Calculated properties

| compound | symmetry | system | theory | remark | result |
|---|---|---|---|---|---|
| hexagonal CrAl₃(0001) surface | P6₃/mmc, #194 | thickness t = 4.5 Å | r2SCAN | doubtful | local orbital moment on the most magnetic species -0.006 μ_B |
| hexagonal La₃CoAl₃Si₂(101̄0) surface | P6̄2m, #189 | thickness t = 6.1 Å | LDA | - | WF 3.21 eV |
| SrIn₂SnO₆ | - | (112̄0)-oriented film, with a thickness of about 11 Å, orientation given in the ordered crystal's own axes | PBEsol | - | conduction band minimum below the vacuum level 4.67 eV |
| Ca2CdI6 | P-31m | sheet, 2 layers | HSE06+D3 | - | conduction band minimum below the vacuum level 3.50 eV |
| Cr2Mn | P-3m1 | (10-11) surface, 9.9 Å film | r2SCAN | - | surface formation energy 3.72 J/m^2 |
| D019 MoCo3 | P63/mmc | Zn substituting for Co, 1 in 18 | PBEsol | - | density of states N(E) averaged over approximately EF ± 0.4 eV 0.926 states/eV per atom; near-EF spin polarization -0.71 %; total spin magnetic moment of the cell 2.26 μ_B; maximum site-projected spin moment 0.348 μ_B |
| orthorhombic SrCuO₂ | - | Hf-for-Cu substitution, substitution level 1/8 | r2SCAN | - | energy of substitution -4.97 eV |
| KGeF₃ | - | (100)-oriented film, approximately 14 Å thick, indexed in the ordered unit cell, with Na on the outermost K sites | HISS | - | conduction band minimum below the vacuum level 2.17 eV |
| orthorhombic La₆Ru₆Zn₂Cd | Immm, #71 | - | r2SCAN | - | density of states N(E) averaged over approximately EF ± 0.4 eV 0.720 states/eV per atom; ΔE_mix vs. Immm La₂Ru₂Zn and Immm La₂Ru₂Cd 4.826 meV per atom |
| rhombohedral FeCu₂Al₄(0001) surface | R3̄m, #166 | thickness t = 19.7 Å | MS-B86bl | doubtful: it includes the strain energy of another functional's geometry | surface formation energy 1.34 J/m^2 |
| monoclinic AlB₇N₄P₄ | Cm, #8 | 2D sheet, 1L | LDA | - | calculated energy gap 0.00 eV |
| GeS | - | Cu substituting for Ge in a sheet, 1 in 16 | PBEsol | doubtful | WF 6.16 eV |